Computed values

crystal, space group, experimental value, method, formation energy [eV/atom]
Ga3Ge4P3, Imm2, -, r2SCAN meta-GGA, -0.28
LiZr3P4, Pm-3m, -, r2SCAN meta-GGA, -1.27
ZrAuAl, F-43m, -, r2SCAN meta-GGA, -0.66
V2O5, Fdd2, V2O5 (Pmmn): formation enthalpy -1552 kJ/mol (298 K), r2SCAN+rVV10, -2.42